First-principles data

Q: What does CHGNet 0.3.0 (machine-learned potential) give for Pd [Fm-3m]?
A: The isotropic shear modulus μ (Hill approximation) is 30.65 GPa, the Young's modulus (Voigt–Reuss–Hill average) is 86.47 GPa, the single-crystal elastic constant C11 is 183.0 GPa, the single-crystal elastic constant C12 is 150.3 GPa, the single-crystal elastic constant C44 is 46.63 GPa and the Poisson's ratio νH in the Hill approximation is 0.411.
Experiment gives Pd (Fm-3m) a shear modulus of 44.1 GPa (polycrystal, 293 K), a Young's modulus of 112 GPa (fcc, 298 K), a C11 of 227.1 GPa (cubic, single crystal), a C12 of 176.04 GPa (fcc, single crystal, 300 K, adiabatic), a C44 of 71.6 GPa (fcc) and a Poisson's ratio of 0.39 (fcc, 298 K, annealed).